Simulation summary

When the etch step (*Ge)2(*GeH)Si(OH) + H2O(g) → (*Ge)2Si(OH)2 + *GeH2 (H2O breaking the Si-Ge dimer bond) on Si0.5Ge0.5(100)-(2×1), with one H on each dimer atom (at the Si that starts bonded to O at 1.66, Ge at 2.39, Ge at 2.39 and Ge at 2.46 Å, whose 2.46 Å bond breaks, 1.22 nm² cell) is calculated with r2SCAN+rVV10 (remark: one random arrangement of the alloy), the barrier ZPE correction (referenced to the adsorbed initial state) is -0.03 eV, the ZPE(TS) − ZPE(separated reactants) is 0.06 eV, the ΔZPE for reactant adsorption is 0.09 eV and the zero-point energy correction to the reaction energy relative to the separated reactants is 0.00 eV.
When the etch step (*O)2SiF2 + HCOOH(g) → (*O)SiF2(OCHO) + *OH (HCOOH breaking the Si-O back bond) on hydroxylated low-quartz SiO2(0001) with 9.7 geminal Si-OH per nm² (1.44 nm² surface cell) is calculated with r2SCAN+rVV10, the ZPE correction to Ea (from the adsorbed state) is -0.04 eV, the zero-point correction to the apparent activation barrier, measured from the separated reactants is 0.03 eV, the ΔZPE of adsorption before reaction is 0.07 eV and the ZPE correction to the reaction energy (separated reactants → product) is 0.04 eV.
We ran r2SCAN+rVV10 on the etch step (*Si)SiCl3 → *SiCl + SiCl2(g) (SiCl2 leaving; once the site has reacted with 2 HCl) on Si(100)(2×1)-H, one H atop each dimer atom (1.18 nm² surface cell) and found that its zero-point-energy contribution to the activation barrier is -0.05 eV and its zero-point correction to the reaction energy to the separated products is -0.07 eV.
We ran r2SCAN+rVV10 on the reaction Si2H6(g) → Si2H5* + H* (dissociative adsorption; Si2H5 goes to the Ge rest atom and H to the Ge adatom) at an adatom and the nearest rest atom (bare Ge and bare Ge) on clean Ge(111)-2×2 adatom surface (1.66 nm² surface cell) and found that its zero-point vibrational contribution to the activation energy out of the adsorbed precursor state is -0.05 eV, its ΔZPE of the transition state relative to the separated reactants is -0.04 eV, its zero-point correction to E_ads before reaction is 0.01 eV and its ZPE correction to the reaction energy, separated reactants → product is 0.01 eV.